the (001) EuH2 surface (space group Pnma) (6.9 Å thick film) was studied in HSE06, where its ionisation energy equals 2.8 eV.
A neutral Sc vacancy in YScO3 (space group R-3) (40-atom cell) was studied in LC-ωPBE (remark: doubtful), where its theoretical max. energy gap near EF equals 7.431 eV. In experiments on YScO3 (phase not stated), the band gap is 5.8 eV (film, co-sputtered on Ge).